crystal; space group; theory; ρλ along the worst axis [×10⁻¹⁶ Ω m²]; current spin polarisation P [%]
orthorhombic MnRh2As; Immm; r²SCAN; 20.7; 30